isolated GaN(0001) slab of 7 cation planes built from the P6_3mc wurtzite phase, 2×2 surface cell, positive face with 3 OH⁻ added, negative face with 3 H⁺ added, 1 Al replacing Ga per 35 Å² cell, located in the middle layers
functional: r²SCAN on r²SCAN+rVV10 geometries
remark: not checked against measurements; sensitive to the arrangement of H; its sign can depend on which middle layer the dopants took
change in vacuum-level offset upon doping (positive-polarization face minus negative-polarization face): 0.05 eV

free-standing (001) slab of polar orthorhombic (Pca21) ZrO2 with 6 cation layers, polar c axis, 1×2 cell, 2 OH⁻ on the P+ face and 2 H⁺ on the P− face, 1 Zn_Zr + 1 V_O per 53 Å² cell, Zn in the outermost cation layer of the P+ face
functional: PBEsol on r²SCAN+rVV10 geometries
remark: not checked against measurements; the doped film is only metastable; sensitive to the arrangement of H
change in vacuum-level offset upon doping (positive-polarization face minus negative-polarization face): 0.64 eV

free-standing (001) slab of polar orthorhombic (Pca21) ZrO2 with 6 cation layers, polar c axis, 1×2 cell, 2 OH⁻ on the P+ face and 2 H⁺ on the P− face, 2 In_Zr + 1 V_O per 53 Å² cell, In in the outermost cation layer of the P+ face
functional: r²SCAN on r²SCAN+rVV10 geometries
remark: not checked against measurements; includes a lasting rearrangement of the host; sensitive to the arrangement of H
change in vacuum-level offset upon doping (positive-polarization face minus negative-polarization face): 0.72 eV

M-phase (P21/c) ZrO2 (-111) film with 6 layers of metal ions and vacuum on both sides, both faces carrying 2 H2O each, La-doped (2 La for Zr, 1 V_O) per 44 Å² cell, dopants in the outermost cation plane
functional: PBEsol on r²SCAN+rVV10 geometries
remark: not checked against measurements; includes a lasting rearrangement of the host; sensitive to the arrangement of H
doping-induced shift of the dopant-side vacuum level relative to the far-side vacuum level: -0.31 eV